crystal & space group & theory & remark & result \\
\hline
AuPd9Ta2 & P4/mmm, no. 123 & r²SCAN & metallic, and in good metals electrons carry most of the heat & bulk over shear modulus 2.42; longitudinal sound speed 4.78 km/s; transverse sound speed 2.47 km/s; mean sound speed 2.76 km/s; Debye temperature 331 K; minimum lattice thermal conductivity 0.87 W/(m K) \\
TiO & P1, no. 1 & r2SCAN+U & - & effective density of valence states at 300 K 1.3e+20 per cm³; distance to the next valence band of its spin 0.18 eV; distance to the valence top of the other spin 0.33 eV \\
Ga2Ni3La & P6/mmm, no. 191 & r²SCAN & - & field gradient Vzz (Ga) -8.28 ×10²¹ V/m²; field gradient's asymmetry (Ga) 0.45; quadrupole coupling size (Ga) 34.2 MHz; highest NQR line (Ga) 17.7 MHz \\
CuSb3P6O24 & R3, no. 146 & r²SCAN & - & electron mass (along c) 48 m_e \\
C18H42N4O4 & P-1 & r2SCAN+rVV10 & - & mean Bader charge (C) 0.30 e; mean Bader charge (H) 0.12 e; mean Bader charge (O) -1.24 e; mean Bader charge (N) -1.34 e \\
AgNdBaTe2Se & Cmcm, no. 63 & r2SCAN+rVV10 & - & mean Bader basin volume (Ag) 22.0 Å³; mean Bader basin volume (Ba) 27.9 Å³; mean Bader basin volume (Nd) 20.5 Å³; mean Bader basin volume (Te) 42.2 Å³; mean Bader basin volume (Se) 31.7 Å³ \\
PtSc6P2Se3 & C2/m, no. 12 & r²SCAN & - & wavelength (dip in reflectance) 550 nm; reflectance (dip in reflectance) 26 % \\
SnGaI2Cl & Cmcm, no. 63 & r2SCAN+rVV10 & - & electron effective mass 0.46 m_e \\
K2ZrAs2O6 & P-3m1 & r²SCAN & - & field gradient Vzz (K) 1.85 ×10²¹ V/m²; field gradient's asymmetry (K) 0.00; quadrupole coupling size (K) 2.70 MHz; highest NQR line (K) 1.35 MHz; field gradient Vzz (Zr) 3.18 ×10²¹ V/m²; field gradient's asymmetry (Zr) 0.00 \\
CuKO2 & Cmcm, no. 63 & HSE & - & calculated least direct gap 3.36 eV; calculated band gap with spin-orbit coupling 2.97 eV \\
Al4Cu2LaSi & P4/nmm, no. 129 & r²SCAN & - & bulk modulus 100 GPa \\
PtYB4 & I4/mmm, no. 139 & r²SCAN & - & bulk modulus 207 GPa \\